{"compound": "Sc3Zn3O", "space_group": "Fd-3m", "method": "r2SCAN", "formation energy [eV per atom]": -1.24}